Simulation summary

[r2SCAN+rVV10] hydroxylated (0001) surface of α-Al2O3 at a bridging OH coverage of 15.3 nm⁻², gain peak (mostly the O-H stretch of hydrogen-bonded OH bonded to two Al and Hf; the higher in wavenumber of 2 such) in the infrared difference spectrum (after less before, reacting groups only, field normal to the surface, 20 cm-1 line width) of the step O-H* + Hf(OMe)4 → O-Hf(OMe)3* + MeOH, simulation cell of 1.4 nm² (remark: not checked against measurements; the product may have lower forms): per-cell gain in infrared absorption intensity, given as that of one equally tall line = 3.5 km/mol
[r2SCAN+rVV10] zincblende ZnS(110) surface with one H2S adsorbed per surface Zn atom and 1/3 of the molecules dissociated to SH + H, gain peak (mostly the S-H stretch of weakly hydrogen-bonded SH2 bonded to Zn; the lower in wavenumber of 2 such) in the infrared difference spectrum (after less before, reacting groups only, field normal to the surface, 20 cm-1 line width) of the step S-H* + MoO2Cl2 → S-MoO2Cl* + HCl, simulation cell of 1.2 nm² (remark: not checked against measurements; the product may have lower forms): per-cell gain in infrared absorption intensity, given as that of one equally tall line = 8.1 km/mol
[r2SCAN+rVV10] (-111) facet of monoclinic HfO2 hydroxylated to 2.3 terminal and 2.3 bridging OH sites per nm², gain peak (mostly the O-H stretch of hydrogen-bonded OH bonded to two Hf; the higher in wavenumber of 2 such) in the infrared difference spectrum (after less before, reacting groups only, field normal to the surface, 20 cm-1 line width) of the step O-H* + SiCl4 → O-SiCl3* + HCl, simulation cell of 1.3 nm² (remark: not checked against measurements; the product may have lower forms): per-cell gain in infrared absorption intensity, given as that of one equally tall line = 37 km/mol
[r2SCAN+rVV10] α-cristobalite SiO2(101) surface with 4.9 single silanol groups per nm², gain peak (mostly the Si-O stretch of O bonded to Hf and Si) in the infrared difference spectrum (after less before, reacting groups only, field normal to the surface, 20 cm-1 line width) of the step O-H* + Hf(MeCp)2Me(OMe) → O-Hf(MeCp)Me(OMe)* + MeCpH, simulation cell of 1.6 nm² (remark: not checked against measurements; the product may have lower forms): per-cell gain in infrared absorption intensity, given as that of one equally tall line = 400 km/mol
[r2SCAN+rVV10] Si(100)-(2×1), with one H on each dimer atom, gain peak (mostly the antisymmetric deformation of CH3 bonded to C; the higher in wavenumber of 2 such) in the infrared difference spectrum (after less before, reacting groups only, field normal to the surface, 20 cm-1 line width) of the step Si-H* + Hf(NEt2)4 → Si-Hf(NEt2)3* + HNEt2, 1.2 nm² cell (remark: not checked against measurements; the product may have lower forms): per-cell gain in infrared absorption intensity, given as that of one equally tall line = 9.1 km/mol
[r2SCAN+rVV10] W(110) with no preadsorbed species, gain peak (mostly the C-O stretch of O bonded to C and W; the lower in wavenumber of 2 such) in the infrared difference spectrum (after less before, reacting groups only, field normal to the surface, 20 cm-1 line width) of the step Ru(dmbd)(CO)3 → Ru(dmbd)(CO)2* + CO* (dmbd = 2,3-dimethylbutadiene), simulation cell of 1.1 nm² (remark: not checked against measurements; the product may have lower forms): per-cell gain in infrared absorption intensity, given as that of one equally tall line = 7.1 km/mol
[r2SCAN+rVV10] Mo(110) with no preadsorbed species, gain peak (mostly the antisymmetric C-H stretch of CH3 bonded to Si) in the infrared difference spectrum (after less before, reacting groups only, field normal to the surface, 20 cm-1 line width) of the step SiMe3(NMe2) → SiMe3* + NMe2*, simulation cell of 1.1 nm² (remark: not checked against measurements; the product may have lower forms): per-cell gain in infrared absorption intensity, given as that of one equally tall line = 4.7 km/mol
[r2SCAN+rVV10] bare Cu(100), gain peak (mostly the C-H stretch of CH3 bonded to N) in the infrared difference spectrum (after less before, reacting groups only, field normal to the surface, 20 cm-1 line width) of the step SiMe3(NMe2) → SiMe3* + NMe2*, 1.0 nm² cell (remark: not checked against measurements; the product may have lower forms): per-cell gain in infrared absorption intensity, given as that of one equally tall line = 56 km/mol
[r2SCAN+rVV10] Ir(111) with no preadsorbed species, gain peak (mostly the C-H stretch of CH3 bonded to N) in the infrared difference spectrum (after less before, reacting groups only, field normal to the surface, 20 cm-1 line width) of the step SiMe3* → SiMe2* + Me* (earlier: SiMe3(NMe2) dissociates at its bond to NMe2), simulation cell of 1.0 nm² (remark: not checked against measurements; the product may have lower forms): per-cell gain in infrared absorption intensity, given as that of one equally tall line = 6.7 km/mol
[r2SCAN+rVV10] bare InP(110), gain peak (mostly the antisymmetric C-H stretch of CH3 bonded to N; the higher in wavenumber of 2 such) in the infrared difference spectrum (after less before, reacting groups only, field normal to the surface, 20 cm-1 line width) of the step SiMe3(NMe2) → SiMe3* + NMe2*, 1.5 nm² cell (remark: not checked against measurements; the product may have lower forms): per-cell gain in infrared absorption intensity, given as that of one equally tall line = 7.0 km/mol
[r2SCAN+rVV10] adsorbate-free (-111) face of monoclinic-phase ZrO2, gain peak (mostly the C-H stretch of CH3 bonded to N; the lower in wavenumber of 2 such) in the infrared difference spectrum (after less before, reacting groups only, field normal to the surface, 20 cm-1 line width) of the step SiMe3(NMe2) → SiMe3* + NMe2*, simulation cell of 1.3 nm² (remark: not checked against measurements; the product may have lower forms): per-cell gain in infrared absorption intensity, given as that of one equally tall line = 11 km/mol
[r2SCAN+rVV10] otherwise H-covered Ge(110), gain peak (mostly the symmetric stretch of H bonded to B and Ge) in the infrared difference spectrum (after less before, reacting groups only, field normal to the surface, 20 cm-1 line width) of the step B2H6(g) → BH3* + BH3(g) (at two bonded surface atoms (bare Ge and bare Ge)), 1.4 nm² cell (remark: not checked against measurements; the product may have lower forms): per-cell gain in infrared absorption intensity, given as that of one equally tall line = 2.5 km/mol
[r2SCAN+rVV10] (0001) face of beta-Si3N4 carrying 6.0 NH2 sites and 6.0 NH sites per nm², gain peak (mostly the symmetric C-H stretch of CH2 bonded to C and N) in the infrared difference spectrum (after less before, reacting groups only, field normal to the surface, 20 cm-1 line width) of the step N-Hf(NH2)(NEtMe)2* + NH3 → N-Hf(NH2)2(NEtMe)* + HNEtMe (earlier: Hf(NEtMe)4 binds at N-H and loses NEtMe as HNEtMe, then NH3 replaces the grafted group's NEtMe with NH2, releasing HNEtMe), simulation cell of 1.5 nm² (remark: not checked against measurements; the product may have lower forms): per-cell gain in infrared absorption intensity, given as that of one equally tall line = 13 km/mol
[r2SCAN+rVV10] Ru(0001) with no preadsorbed species, gain peak (mostly the C-H stretch of CH3 bonded to N; the lower in wavenumber of 2 such) in the infrared difference spectrum (after less before, reacting groups only, field normal to the surface, 20 cm-1 line width) of the step Hf(NMe2)4 → Hf(NMe2)3* + NMe2*, simulation cell of 1.0 nm² (remark: not checked against measurements; the product may have lower forms): per-cell gain in infrared absorption intensity, given as that of one equally tall line = 87 km/mol
[r2SCAN+rVV10] Au(111) with no preadsorbed species, gain peak (mostly the umbrella of CH3 bonded to Si) in the infrared difference spectrum (after less before, reacting groups only, field normal to the surface, 20 cm-1 line width) of the step SiMe3(NMe2) → SiMe3* + NMe2*, simulation cell of 1.2 nm² (remark: not checked against measurements; the real surface's full reconstruction is left out; the product may have lower forms): per-cell gain in infrared absorption intensity, given as that of one equally tall line = 1.2 km/mol